DFT results

Calculations on a nearest-neighbor O_{N}–B_{N} pair in h-BN (P63/mmc) (at the measured lattice, charge 0, spin 1/2, about C1 symmetry, nucleus: B with 2 N at 1.44 to 1.46 Å and 1 B at 1.57 Å, 1.57 Å from the atom with the most spin) with DD-PBE0 on HSE06 geometries yield an isotropic hyperfine parameter a for ¹¹B of -14.9 MHz, an axial part b of the boron-11 hyperfine tensor (where A∥ = a + 2b) of 4.44 MHz, a boron-11 quadrupole coupling constant (QCC) of 4.50 MHz and an integrated spin magnetization in the atom's Voronoi volume of 0.080 electrons.